DFT results

| Compound | Method | Result |
|---|---|---|
| Au(111)/PtCoO2(0001) | r2SCAN+rVV10 | work of separation W_sep 3.89 J m-2; shortest nearest-neighbor distance across the interface 2.83 angstrom; contact potential difference (CPD) 0.126 eV |
| LuTaO4(010)/Na2O(111) | r2SCAN+rVV10 | work of separation W_sep 0.398 J m-2; shortest nearest-neighbor distance across the interface 2.36 angstrom; potential step due to the interface dipole 0.795 eV |